Computed values

VN in P-6m2, No. 187, Ga dissolved, rich limits set by the pure elements or spontaneous vacancies, ignoring other compounds by optB86b-vdW on r2SCAN geometries (remark: the same calculation in r2SCAN missed its lab check; this route is in doubt) → equilibrium activation energy Q for diffusion via V vacancies in the V-rich limit, measured from its lowest-energy site 6.79 eV, equilibrium activation energy Q for diffusion via N vacancies in the V-rich limit, measured from its lowest-energy site 5.13 eV, equilibrium activation energy Q for diffusion via V vacancies in the N-rich limit, measured from its lowest-energy site 4.06 eV, Q (V_N mechanism, equilibrium, N-rich, from the most stable site) 13.34 eV